crystal; case; theory; remark; result
Mn substituting for Ru at the metastable form of the coincidence interface of RuAl(110) with O-terminated α-quartz SiO2(0001); most stable site, one solute atom per 1.26 nm², matched at 10:6 surface cells, rotated by 0°, SiO2 strained by 1.1% and -1%; DFT-r2SCAN; "an idealized interface, with no sites tried inside the SiO2; the partner has distorted; the clean interface may be only metastable; the host has moments that may be an artifact; the interface was relaxed in a higher electronic state"; "distance between the manganese solute and its closest oxygen neighbor 1.99 angstrom; distance between the manganese solute and its closest ruthenium neighbor 2.53 angstrom; net Bader charge of the Mn solute 1.04 e; local magnetic moment of the Mn solute from Hirshfeld analysis 3.88 μ_B; manganese solute atomic volume from Voronoi analysis 15.3 Å3"
Mn at the Mo/α-Al2O3 coincidence phase boundary, (110) plane of Mo against the Al-terminated (0001) plane of α-Al2O3; most stable site, one solute atom per 0.77 nm², matched at 11:4 surface cells, rotated by 7.1°, Al2O3 strained by 2.4% and -3.9%; DFT-r2SCAN; an idealized interface, with no sites tried inside the Al2O3; "distance between the manganese solute and its closest oxygen neighbor 1.98 angstrom; distance between the manganese solute and its closest molybdenum neighbor 2.51 angstrom; distance between the manganese solute and its closest aluminum neighbor 2.62 angstrom; net Bader charge of the Mn solute 0.43 e; local magnetic moment of the Mn solute from Hirshfeld analysis 3.64 μ_B; manganese solute atomic volume from Voronoi analysis 14.0 Å3"